When a two-dimensional (2D) nanosheet of ThNAt in P4/nmm, no. 129 (layer number N = 1) is calculated with r2SCAN+D3(BJ), the mean electron mass is 0.56 electron masses.
When tetragonal Zr₂Pt₂AlBi in I-42d, tetragonal is calculated with r2SCAN, the mean electron mass is 0.76 electron masses.
When Be$_4$Si$_3$GeP$_2$Sb$_2$As$_4$ in P1, no. 1 is calculated with r2SCAN (remark: doubtful: the gap is so narrow that the bands may be inverted), the mean electron mass is 0.14 electron masses.
We ran PBEsol+D3(BJ) on CsAuClF$_2$ in C2/m, no. 12 (remark: doubtful) and found that its mean electron mass is 6.28 electron masses.
We ran GLLB-SC on HfZrSe$_4$I$_4$ in P1, no. 1 and found that its mean electron mass is 1.66 electron masses.
We ran r2SCAN on CsRbTe$_3$ in Cmc2$_1$, no. 36 and found that its mean electron mass is 0.46 electron masses.
We ran v2-sregTM on CuI$_2$Br in P2$_1$/m, no. 11 and found that its mean electron mass is 1.81 electron masses.
We ran PBEsol on Hf2TiSiC4 in P3m1 and found that its mean electron mass is 0.48 electron masses.